First-principles data

Sr-Zn-Bi compound Sr₂ZnBi₂ in Ibam, uniaxial strain ε = +1.2% along [001]
functional: r²SCAN
d_max from Bi to its first coordination shell: 2.834 Å
mean transverse normal strain: -0.245 %

potassium bismuth hafnium oxide KBiHf₂O₆ in Amm2, +0.8% (001) biaxial strain
functional: GGA-PBE
d_max from Bi to its first coordination shell: 2.467 Å
out-of-plane strain normal to (001): -0.660 %

bismuth selenide Bi₂Se₃ in Pnma, -2% (100) biaxial strain
functional: PBE+D3(BJ)
d_max from Bi to its first coordination shell: 3.400 Å
out-of-plane strain normal to (100): 2.092 %

BiPF10 in P-1, +2% biaxial strain in the (010) plane
functional: PBE+D3(BJ)
d_max from Bi to its first coordination shell: 2.228 Å
out-of-plane strain normal to (010): -1.232 %

Al4P2BiSb in Pmm2, +2.4% uniaxial strain along [010]
functional: GGA-PBEsol
d_max from Bi to its first coordination shell: 2.688 Å
mean transverse normal strain: -0.636 %

Bi₄AsO₄Br in C2/m, -3% (001) biaxial strain
functional: GGA-PBE
d_max from Bi to its first coordination shell: 2.400 Å
out-of-plane strain normal to (001): 2.180 %

Bi3SbTe6 in Pm, +1.5% biaxial strain in the (001) plane
functional: PBE+D3(BJ)
d_max from Bi to its first coordination shell: 3.257 Å
out-of-plane strain normal to (001): -1.680 %

sodium bismuth titanium oxide NaBiTi₂O₆ in C2/m, -1% (100) biaxial strain
functional: r²SCAN
d_max from Bi to its first coordination shell: 2.363 Å
out-of-plane strain normal to (100): 0.864 %

GeBiSbTe₄ in C2/m, +1% (001) biaxial strain
functional: GGA-PBE
d_max from Bi to its first coordination shell: 3.409 Å
out-of-plane strain normal to (001): -0.726 %

monoclinic Ba₂BiTaO₆, -1% (001) biaxial strain
functional: GGA-PBEsol
d_max from Bi to its first coordination shell: 2.335 Å
out-of-plane strain normal to (001): 1.007 %

Ni-In-Bi compound Ni₃In₂Bi₂ in C2/m, +3% (100) biaxial strain
functional: r²SCAN
d_max from Bi to its first coordination shell: 3.082 Å
out-of-plane strain normal to (100): -3.201 %

magnesium bismuth tin oxide MgBi₂SnO₆ in Cm, at 7.5 GPa
functional: GGA-PBE
d_max from Bi to its first coordination shell: 2.526 Å
ΔV/V0: -8.000 %

monoclinic BaBiO₃ in C2/m, +1% (001) biaxial strain
functional: r²SCAN
d_max from Bi to its first coordination shell: 2.314 Å
out-of-plane strain normal to (001): -0.926 %

barium zinc bismuth antimonide Ba₂ZnBiSb in Ima2, +1.2% (100) biaxial strain
functional: GGA-PBE
d_max from Bi to its first coordination shell: 2.897 Å
out-of-plane strain normal to (100): -0.530 %

barium bismuth oxide Ba₂Bi₂O₅ in P2₁/c, -2.4% (001) biaxial strain
functional: r²SCAN
d_max from Bi to its first coordination shell: 2.492 Å
out-of-plane strain normal to (001): 2.389 %

copper bismuth sulfide CuBiS₂ in Pnma, uniaxial strain ε = +1.5% along [100]
functional: GGA-PBE
d_max from Bi to its first coordination shell: 2.708 Å
mean transverse normal strain: -0.394 %

Ge2Bi2Te5 in Cm, +1% biaxial strain in the (010) plane
functional: GGA-PBE
d_max from Bi to its first coordination shell: 3.466 Å
out-of-plane strain normal to (010): -0.110 %

Mg10GeBi in C2, +0.8% biaxial strain in the (001) plane
functional: GGA-PBE
d_max from Bi to its first coordination shell: 3.286 Å
out-of-plane strain normal to (001): -0.786 %

lead bismuth tantalum oxide Pb₂BiTaO₆ in Pmm2, at 6 GPa
functional: rev-vdW-DF2
d_max from Bi to its first coordination shell: 2.315 Å
ΔV/V0: -8.800 %

zinc bismuth oxide ZnBi₂O₆ in Pmn2₁, uniaxial strain ε = -2.4% along [010]
functional: GGA-PBE
d_max from Bi to its first coordination shell: 2.207 Å
mean transverse normal strain: 0.644 %

Zn-Bi compound ZnBi in Pbca, +0.8% (001) biaxial strain
functional: GGA-PBEsol
d_max from Bi to its first coordination shell: 3.018 Å
out-of-plane strain normal to (001): -0.745 %

bismuth iron aluminum oxide Bi₂FeAlO₆ in Pmm2
functional: rev-vdW-DF2
remark: not the ground state
d_max from Bi to its first coordination shell: 2.334 Å

In₃GaSbBi₃ in Pmm2, uniaxial strain ε = +1% along [100]
functional: GGA-PBEsol
d_max from Bi to its first coordination shell: 3.137 Å
mean transverse normal strain: -0.398 %

NaP₂BiSe₆ in P2₁, +0.5% (001) biaxial strain
functional: GGA-PBE
d_max from Bi to its first coordination shell: 3.211 Å
out-of-plane strain normal to (001): -0.472 %

Bi-IV, +0.75% (100) biaxial strain
functional: GGA-PBEsol
d_max from Bi to its first coordination shell: 3.635 Å
out-of-plane strain normal to (100): -0.804 %